Within HSE06, Fr<sub>2</sub>CoSiO<sub>4</sub> [Cmc2<sub>1</sub>] is found to have a computed minimum direct band gap of 3.86 eV and a computed E<sub>gap</sub> with SO coupling of 3.86 eV. Rb3Pm2ErO6 [C2/m, monoclinic] was studied in r2SCAN (remark: 4f levels left out), where its computed minimum direct band gap equals 4.00 eV. Cu<sub>2</sub>Fe<sub>3</sub>Nb(PO<sub>4</sub>)<sub>6</sub> [P1] was studied in HSE06, where its computed minimum direct band gap equals 3.08 eV. Rb<sub>2</sub>LiInP<sub>2</sub> [Ibam] was studied in HSE06, where its computed minimum direct band gap equals 2.02 eV and its computed E<sub>gap</sub> with SO coupling equals 1.94 eV. Within r2SCAN, CuPdP<sub>2</sub>O<sub>7</sub> [C2] is found to have a computed minimum direct band gap of 1.11 eV. KBeScS<sub>3</sub> [Cmcm] was studied in HSE06, where its computed minimum direct band gap equals 3.17 eV and its computed E<sub>gap</sub> with SO coupling equals 3.08 eV. Within HSE06, RbNaTeO4 [P63] is found to have a computed minimum direct band gap of 4.72 eV, a computed E<sub>gap</sub> with SO coupling of 4.64 eV and a computed direct gap E<sub>g</sub>,dir with spin-orbit coupling included of 4.71 eV. Within HSE06, PbReO<sub>4</sub>Cl [Pmn2<sub>1</sub>] is found to have a computed minimum direct band gap of 4.70 eV, a computed E<sub>gap</sub> with SO coupling of 4.18 eV and a computed direct gap E<sub>g</sub>,dir with spin-orbit coupling included of 4.29 eV. Rb2MgCl4 [I4/mmm] was studied in HSE06, where its computed minimum direct band gap equals 6.58 eV and its computed E<sub>gap</sub> with SO coupling equals 6.36 eV. Within HSE06, FrAgH<sub>2</sub> [Fd-3m] is found to have a computed minimum direct band gap of 3.40 eV, a computed E<sub>gap</sub> with SO coupling of 3.31 eV and a computed direct gap E<sub>g</sub>,dir with spin-orbit coupling included of 3.39 eV. Within HSE06, Li6Mn2O7 [P-1] is found to have a computed minimum direct band gap of 3.79 eV. Within HSE06, HoBi(AsO<sub>4</sub>)<sub>2</sub> [I-4m2] (remark: 4f levels left out) is found to have a computed minimum direct band gap of 4.71 eV. Cs<sub>2</sub>RbVO<sub>4</sub> [P2<sub>1</sub>/m] was studied in HSE06, where its computed minimum direct band gap equals 5.50 eV and its computed E<sub>gap</sub> with SO coupling equals 5.45 eV. Pb<sub>8</sub>MnSi<sub>6</sub>O<sub>21</sub> [R-3c] was studied in HSE06, where its computed minimum direct band gap equals 3.82 eV and its computed E<sub>gap</sub> with SO coupling equals 3.70 eV. ZrB<sub>12</sub>H<sub>12</sub> [C2/c] was studied in HSE06, where its computed minimum direct band gap equals 1.44 eV. La2Zr2O7 [Cmc21] was studied in HSE06, where its computed minimum direct band gap equals 5.34 eV and its computed E<sub>gap</sub> with SO coupling equals 5.32 eV. KIn(BF<sub>4</sub>)<sub>2</sub> [P-3] was studied in HSE06, where its computed minimum direct band gap equals 6.18 eV and its computed E<sub>gap</sub> with SO coupling equals 5.90 eV. Within r2SCAN+rVV10, AgAlTeSe [I2<sub>1</sub>2<sub>1</sub>2<sub>1</sub>] is found to have a computed minimum direct band gap of 1.59 eV and a computed E<sub>gap</sub> with SO coupling of 1.45 eV. Within HSE06, Cr<sub>2</sub>V<sub>4</sub>S<sub>9</sub> [C2/c] is found to have a computed minimum direct band gap of 0.43 eV. Within HSE06, NaMnSi<sub>2</sub>O<sub>6</sub> [C2/c] is found to have a computed minimum direct band gap of 2.95 eV. Within HSE06, CsRbTeSe [P3m1] is found to have a computed minimum direct band gap of 1.93 eV, a computed E<sub>gap</sub> with SO coupling of 1.28 eV and a computed direct gap E<sub>g</sub>,dir with spin-orbit coupling included of 1.75 eV. Within HSE06, M-type hexaferrite SrFe<sub>12</sub>O<sub>19</sub> is found to have a computed minimum direct band gap of 3.04 eV. Measurements on SrFe12O19 (P63/mmc) find a smallest direct gap of 1.7 eV. GdInCl<sub>6</sub> [C2] was studied in HSE06, where its computed minimum direct band gap equals 4.90 eV. PbNi<sub>2</sub>F<sub>9</sub> [C2] was studied in r2SCAN+U, where its computed minimum direct band gap equals 0.53 eV and its computed E<sub>gap</sub> with SO coupling equals 0.29 eV. TlCdCl<sub>2</sub>F [P2<sub>1</sub>/m] was studied in r2SCAN+rVV10, where its computed minimum direct band gap equals 4.08 eV and its computed E<sub>gap</sub> with SO coupling equals 3.91 eV. Within HSE06, Na2TmSbSe4 [P2/m, monoclinic] (remark: 4f levels left out) is found to have a computed minimum direct band gap of 1.92 eV, a computed E<sub>gap</sub> with SO coupling of 1.70 eV and a computed direct gap E<sub>g</sub>,dir with spin-orbit coupling included of 1.85 eV. Within HSE06, ordered LiCdSb<sub>0.5</sub>P<sub>0.5</sub> [R3m] is found to have a computed minimum direct band gap of 0.38 eV, a computed E<sub>gap</sub> with SO coupling of 0.17 eV and a computed direct gap E<sub>g</sub>,dir with spin-orbit coupling included of 0.17 eV. Within HSE06, C<sub>6</sub>H<sub>16</sub>Cl<sub>6</sub>N<sub>4</sub>O<sub>4</sub>Re [P-1] is found to have a computed minimum direct band gap of 3.50 eV. Within HSE06, MnUF<sub>6</sub>·3H<sub>2</sub>O [C2/c] is found to have a computed minimum direct band gap of 3.55 eV. Within HSE06, CaNi<sub>3</sub>(CO<sub>3</sub>)<sub>4</sub> [R32] is found to have a computed minimum direct band gap of 5.24 eV. CHN<sub>5</sub>O<sub>3</sub> [Cc] was studied in HSE06, where its computed minimum direct band gap equals 4.68 eV and its computed E<sub>gap</sub> with SO coupling equals 4.64 eV. Within GW (G0W0@r2SCAN), Mg3(BO3)2 [Pnnm] is found to have a computed minimum direct band gap of 9.30 eV, a quasi-particle pole strength at the valence band top of 0.81 and a quasiparticle residue at the bottom of the conduction band of 0.87.